{"formula": "InGaZnO4", "sg": "P2/m", "case": "W on In's site next to a vacancy of Ga, with its cations ordered, in its lowest form at each charge", "xc": "HSEsol", "remark": "the supercell may bias an open shell's anisotropy; not checked against measurements", "min eig(P_ij), elastic dipole tensor, q = +2, E_F − E_VBM = 0 (positive for expansion) [eV]": -1.3, "second-largest principal value of the elastic dipole tensor P_ij at q = +2 with the Fermi level at the valence band edge (positive sign for expansion) [eV]": 2.4, "P_1 in the +2 charge state for E_F = E_v (elastic dipole principal values ordered P_1 ≥ P_2 ≥ P_3, positive for dilatation of the crystal) [eV]": 9.6}